Computed values

vdW-DF2 gives an iodine-for-tellurium substitution in HfPtSe<sub>2</sub>Te<sub>2</sub> (P-3m1) (1 in 8) an electronic DOS in a window of about ±0.4 eV centered on the Fermi energy of 0.330 states/eV per atom.
r²SCAN gives Y<sub>9</sub>In<sub>3</sub>N<sub>2</sub> (P-3m1) an electronic DOS in a window of about ±0.4 eV centered on the Fermi energy of 0.699 states/eV per atom.